Relaxed structures from a DFT study of the reaction HI* → H* + I* on Ru(0001) precovered with 1.3 cod per nm²

They can include metastable forms and reference structures, such as a clean host or a free molecule. Learned potentials proposed many of the starting structures, and made any amorphous part.

A slab (C16H24Ru100), relaxed in rev-vdW-DF2 with the first 50 atoms held:
140
Lattice="13.5531 0 0 -6.7765 11.7373 0 0 0 25" pbc="T T F"
Ru 0 1.565 6
Ru 2.711 1.565 6
Ru 5.421 1.565 6
Ru 8.132 1.565 6
Ru 10.842 1.565 6
Ru -1.355 3.912 6
Ru 1.355 3.912 6
Ru 4.066 3.912 6
Ru 6.777 3.912 6
Ru 9.487 3.912 6
Ru -2.711 6.26 6
Ru 0 6.26 6
Ru 2.711 6.26 6
Ru 5.421 6.26 6
Ru 8.132 6.26 6
Ru -4.066 8.607 6
Ru -1.355 8.607 6
Ru 1.355 8.607 6
Ru 4.066 8.607 6
Ru 6.776 8.607 6
Ru -5.421 10.955 6
Ru -2.711 10.955 6
Ru 0 10.955 6
Ru 2.711 10.955 6
Ru 5.421 10.955 6
Ru 1.355 0.782 8.138
Ru 4.066 0.782 8.138
Ru 6.777 0.782 8.138
Ru 9.487 0.782 8.138
Ru 12.198 0.782 8.138
Ru 0 3.13 8.138
Ru 2.711 3.13 8.138
Ru 5.421 3.13 8.138
Ru 8.132 3.13 8.138
Ru 10.843 3.13 8.138
Ru -1.355 5.477 8.138
Ru 1.355 5.477 8.138
Ru 4.066 5.477 8.138
Ru 6.777 5.477 8.138
Ru 9.487 5.477 8.138
Ru -2.711 7.825 8.138
Ru 0 7.825 8.138
Ru 2.711 7.825 8.138
Ru 5.421 7.825 8.138
Ru 8.132 7.825 8.138
Ru -4.066 10.172 8.138
Ru -1.355 10.172 8.138
Ru 1.355 10.172 8.138
Ru 4.066 10.172 8.138
Ru 6.777 10.172 8.138
Ru -0.009 1.566 10.272
Ru 2.708 1.568 10.276
Ru 5.434 1.573 10.261
Ru 8.135 1.567 10.276
Ru 10.838 1.563 10.264
Ru -1.351 3.927 10.275
Ru 1.361 3.933 10.264
Ru 4.061 3.918 10.268
Ru 6.774 3.915 10.277
Ru 9.483 3.915 10.269
Ru -2.708 6.266 10.273
Ru 0.022 6.251 10.267
Ru 2.691 6.255 10.263
Ru 5.418 6.262 10.258
Ru 8.134 6.256 10.26
Ru -4.068 8.626 10.265
Ru -1.37 8.622 10.281
Ru 1.356 8.606 10.265
Ru 4.072 8.613 10.26
Ru 6.78 8.614 10.27
Ru -5.397 10.949 10.277
Ru -2.723 10.95 10.271
Ru -0.001 10.957 10.267
Ru 2.706 10.954 10.265
Ru 5.414 10.966 10.282
Ru 6.806 0.79 12.33
Ru 9.488 0.775 12.337
Ru 12.172 0.795 12.332
Ru 5.442 3.127 12.322
Ru 8.129 3.141 12.337
Ru 10.819 3.131 12.323
Ru 9.501 5.436 12.324
Ru -1.428 5.48 12.326
Ru 4.136 5.467 12.325
Ru 6.762 5.485 12.326
Ru 5.421 7.826 12.312
Ru -1.286 10.168 12.326
Ru 1.339 10.204 12.322
Ru 4.08 10.168 12.327
Ru 6.703 10.175 12.329
Ru 1.315 0.745 12.353
Ru 4.092 0.805 12.352
Ru -0.053 3.133 12.351
Ru 2.757 3.161 12.358
Ru -2.691 7.839 12.373
Ru -0.012 7.831 12.357
Ru 2.737 7.849 12.356
Ru 8.082 7.825 12.357
Ru 1.358 5.477 12.819
Ru -4.073 10.177 12.822
H 1.605 0.839 14.241
H 3.902 0.919 14.203
H 0.164 2.951 14.177
H 2.47 3.008 14.213
H 8.29 7.62 14.179
H -2.985 7.676 14.226
H 2.558 7.977 14.196
C 0.575 4.05 14.318
C 2.165 6.873 14.325
H 0.288 7.918 14.254
C -4.865 8.729 14.316
C -3.271 11.56 14.334
C 2.023 4.07 14.384
C 0.717 6.856 14.413
C -3.418 8.751 14.386
C -4.721 11.528 14.415
H 4.12 6.288 14.922
H -1.32 10.969 14.937
H -1.366 4.607 14.975
H 6.743 9.288 14.964
C -0.33 4.709 15.346
C 3.092 6.195 15.319
C 7.777 9.387 15.34
C -2.35 10.878 15.33
C 2.772 4.712 15.55
C -0.015 6.193 15.577
C -2.68 9.397 15.557
C -5.463 10.872 15.576
H 3.712 4.163 15.712
H -1.744 8.848 15.738
H -6.407 11.415 15.743
H -0.957 6.731 15.76
H -0.287 4.145 16.299
H 3.083 6.753 16.277
H 7.816 8.82 16.292
H -2.36 11.433 16.29
H 2.168 4.579 16.465
H 0.598 6.326 16.486
H -3.295 9.268 16.465
H -4.858 11.004 16.49
